LDA (VWN) run on Cu2RhCo4Ni [No. 123], keeping the Ir2RhCo4Ni lattice finished: net magnetic moment μ = 1.02 μB per atom
r²SCAN run on CoRh2Se4 [No. 12] finished: net magnetic moment μ = 0.41 μB per atom
PBEsol+SOC run on Co4RuNi [No. 187] finished: net magnetic moment μ = 1.08 μB per atom
WC run on bcc elemental iron [No. 229], -2.4% [111] uniaxial strain finished: net magnetic moment μ = 2.05 μB per atom; vs observed: unstrained Fe (bcc, Im-3m): saturation moment per atom 2.2 μB (0 K)
HSE03 run on Au7Co [No. 225] (remark: not the ground state) finished: net magnetic moment μ = 0.27 μB per atom
v2-sregTM run on Ca2MnBiO6 [No. 12], -2.4% [010] uniaxial strain finished: net magnetic moment μ = 0.30 μB per atom
HSE06 run on Co4Ga3Ge [P4/mmm], at 10 GPa finished: net magnetic moment μ = 0.39 μB per atom
r²SCAN run on MnNi2Ga [No. 123] (remark: doubtful: it relaxed to a cell whose proportions differ from the given one's by over 8%) finished: net magnetic moment μ = 1.19 μB per atom; vs observed: MnNi2Ga (Fm-3m): saturation moment per atom 1.04 μB